hybrid DFT (HSE06) predicts that NaAcTe2 (space group R-3m) has a computed largest eigenvalue gap in the neighborhood of the Fermi level of 2.417 eV and a computed occupied-unoccupied gap of 2.417 eV.
r2SCAN+D3(BJ)-ATM gives a substitutional arsenic impurity at the sulfur site in CdAuKS2 (space group P2/c, monoclinic) (1 in 12) a computed largest eigenvalue gap in the neighborhood of the Fermi level of 1.635 eV and a computed occupied-unoccupied gap of 0.528 eV.
DFT (LDA) gives a neutral La vacancy in LaTlSe2 (space group R-3m) (28-atom cell) a computed largest eigenvalue gap in the neighborhood of the Fermi level of 1.560 eV and a computed occupied-unoccupied gap of 0.000 eV.
rVV10 gives a substitutional tellurium impurity at the iodine site in Bi2Se2ClI (space group P3m1, trigonal) (1 in 4) (remark: doubtful: the moment doesn't fit the electron count, so bands are partly filled on this k-mesh) a computed largest eigenvalue gap in the neighborhood of the Fermi level of 0.581 eV and a computed occupied-unoccupied gap of 0.000 eV.